Simulation summary

freestanding (010)-oriented ZrO$_{2}$ thin film 6 cation layers thick, cut from the ferroelectric orthorhombic Pca2_1 phase, polar axis c, 2×1 cell, bare, doped with 1 Si for Zr per 54 Å² cell, dopants in the second cation layer; PBEsol on r²SCAN+rVV10 geometries (remark: the same calculation in r2SCAN+rVV10 missed its lab check); energy of segregation from the middle of the slab (negative if exothermic): -0.149 eV per Si
BN [F-43m], C on N's site next to a vacancy of N, charge +1, spin 1/2, about Cs symmetry, nucleus: B with 4 N at 1.55 to 1.60 Å, 2.41 Å from the atom with the most spin; PBEsol on HSE06 geometries; isotropic ¹¹B hyperfine coupling constant: 5.29 MHz; ¹¹B anisotropic hyperfine constant b (A∥ = a + 2b): 0.90 MHz; nuclear quadrupole coupling constant of ¹¹B: 0.64 MHz; integrated spin magnetization in the atom's Voronoi volume: 0.007 electrons